Computed values

[transition-state theory on r²SCAN+rVV10] methyl-terminated amorphous SiO2 with residual OH (2.8 Si-CH3 and 1.4 OH per nm²), a model of SiOCH, (dimethylamino)dimethyl(octyl)silane adsorbed, A = 2.90 nm², P = 10 Pa (remark: not checked against measurements; one patch of a glass that a learned potential made; the slab may have a lower form): log10 θ_eq of the intact molecule at 250 °C, neglecting reactions = -6.9
[transition-state theory on optB88-vdW//r²SCAN+rVV10] a-Si3N4 surface bearing 4.3 NH2 groups and 4.3 NH groups per nm², MoO2Cl2 adsorbed on a full inhibitor layer of CF3COOH (bound by CF3COOH + NH2* → C2O2F3* + NH3; 3.4 per nm²), less one molecule per cell,, A = 1.16 nm², P = 10 Pa (remark: not checked against measurements; one patch of a glass that a learned potential made; the slab has a lower form; with estimated vibrations): log10 θ_eq of the intact molecule at 400 °C, neglecting reactions = -6.2